Within r²SCAN+rVV10, ZrO<sub>2</sub>:Mg (Pca2₁, 3.12% cation-site substitution, 1.56% of O sites vacant for charge balance) ((001)-oriented film at +1% epitaxial strain, biaxial, one Zr<sub>31</sub>MgO<sub>63</sub> special quasirandom structure, uniform switching through the t-phase) (remark: not checked against measurements) is found to have a polarization switching barrier of 32.6 meV per formula unit, a reaction energy of polarization switching, E<sub>final</sub> − E<sub>initial</sub>, without dopant rearrangement of 7.4 meV per formula unit and a P<sub>s</sub> = ΔP/2 along the c axis of 45.9 μC/cm2.
Within r²SCAN+rVV10, polar orthorhombic (Pca21) HfO2 with La on 3.12% of the cation sites and F on 1.56% of the anion sites (stress-free, one quasi-random Hf31LaO63F cell, lowest unconstrained path found for polarization reversal in 32 formula units) (remark: not checked against measurements) is found to have a polarization switching barrier of 60.7 meV per formula unit.